compound & space group & functional & remark & formation energy [eV/atom] \\
\hline
Hf$_{2}$ZrTi$_{5}$N$_{8}$ & R3m & PBEsol & - & -1.9 \\
InNbO4 & P2/c & LDA & doubtful: it includes the strain energy of another functional's geometry & -2.6 \\
Nb12Al5SiC6 & P-62m & MS0 & - & -0.5 \\
Ba$_{4}$SnGe$_{3}$O$_{12}$ & P1 & r2SCAN & - & -2.5 \\
aluminum niobate & C2/c & r2SCAN & - & -3.1 \\
Zr$_{2}$Ni$_{2}$Ag & P4/mbm & HSE06 & doubtful: it includes the strain energy of another functional's geometry & -0.4 \\
CsHg2TlTe4 & I222 & LAK & - & -0.4 \\
Ge$_{4}$Se$_{7}$O & P1 & r2SCAN & - & -0.4 \\